Calculated properties

SrTiO₃ in the amorphous state, reaction Sr-O + NH3 → Sr-NH2 + H-O of one molecule with one Sr-O bond, at one 2.79 Å bond picked as typical, with the attacked Sr bonded to 8 O, and the leaving O to 3 Ti and 2 Sr at angles of 75°, 83°, 88° and 161° to the bond, before the molecule comes by r2SCAN+rVV10 (remark: a learned potential made the glass) → net Bader charge of the strontium atom under attack 1.60 e, Bader charge on the leaving O atom -1.32 e